First-principles data

Q: What does PBEsol give for Sb substituting for Sn (5-fold site) in Ba2Pd4AuSn3 (C222) (1 in 9)?
A: The a-axis lattice constant is 6.452 Å, the unit-cell edge length b is 6.612 Å, the length of lattice vector c is 10.88 Å, the average bond length at the dopant site (5 nearest neighbors) is 2.660 Å and the atomic volume change ΔΩ/Ω_0 is -0.372 %.

Q: What does r2SCAN+rVV10 give for Pb incorporated on the Sn sublattice (next to 4 S and 2 Se) in a sheet of Hf1 S3 Se3 Sn2 (with 10% lead)?
A: The ionization energy is 6.34 eV.

Task: estimate the LDA result for a (100)-oriented tetragonal Cd1 Cu2 S4 Si1 surface (I-42m, tetragonal) (13.5 Å thick film).
Answer: ionization energy 5.79 eV

Q: What does HSE06 give for Ag incorporated on the Ir sublattice in rhombohedral Ca4 Ir1 O6 (R-3c, rhombohedral) (substitution level 1/4)?
A: The theoretical ε(lowest unoccupied) − ε(highest occupied) is 0.077 eV and the max. atomic spin moment m_s is 1.096 μ_B.

Task: estimate the r2SCAN result for Te substituting for Zn in Cu2ZnSnS4 (I-4) (1 in 4).
Answer: a-axis lattice constant 5.464 Å, length of lattice vector c 10.98 Å, average bond length at the dopant site (4 nearest neighbors) 2.724 Å and atomic volume change ΔΩ/Ω_0 3.300 %

Task: estimate the r2SCAN result for hexagonal Al3 Ni1 Y3 Zn2 (P-62m, hexagonal).
Answer: cell volume per atom 19.5 Å³/atom

Task: estimate the r2SCAN+SOC result for a (010)-oriented orthorhombic Ca1 Ir1 Sr2 surface (Pnma, orthorhombic) (14.5 Å thick film).
Answer: E_surf 0.44 J m-2

Q: What does PBEsol give for Cl incorporated on the O sublattice (4-fold site) in orthorhombic gadolinium chromite (Pnma, orthorhombic) (substitution level 1/24) (remark: not the ground state)?
A: The a-axis lattice constant is 5.520 Å, the unit-cell edge length b is 7.688 Å, the length of lattice vector c is 5.318 Å, the average bond length at the dopant site (2 nearest neighbors) is 2.229 Å and the atomic volume change ΔΩ/Ω_0 is 2.747 %.

Q: What does PET-OMat-S (machine-learned potential) give for BeAg2SiSe4 (I-4)?
A: The cell volume per atom is 22.9 Å³/atom.

Task: estimate the mBEEF result for orthorhombic H1 N1 Sr1 (Cmcm, orthorhombic).
Answer: electron band mass 0.37 mₑ

Q: What does SOGGA give for a (110)-oriented tetragonal aluminum antimonide surface (P42/mnm, tetragonal) (13.3 Å thick film) (remark: doubtful: it includes the strain energy of another functional's geometry)?
A: The E_surf is 0.67 J m-2.

Task: estimate the MACE-MPA-0 (machine-learned potential) result for a (100)-oriented monoclinic Mo6 Nb2 W1 surface (C2/m, monoclinic) (6.1 Å thick film).
Answer: E_surf 3.14 J m-2